{"formula": "BeCd2ZnSe4", "sg": "R3m", "xc": "DFT-PBEsol", "remark": "doubtful", "average ε∞": 7.405, "directionally averaged long-wavelength refractive index": 2.721}
{"formula": "BaCdB2O5", "sg": "C2", "xc": "AM05", "average ε∞": 3.169, "directionally averaged long-wavelength refractive index": 1.780}
{"formula": "defect stannite zinc gallium selenide", "xc": "r2SCAN+D3(BJ)-ATM", "average ε∞": 6.874, "directionally averaged long-wavelength refractive index": 2.622}
{"formula": "F1 H2 K2 Na1", "sg": "Cmcm", "xc": "DFT (r2SCAN)", "average ε∞": 2.427, "directionally averaged long-wavelength refractive index": 1.558}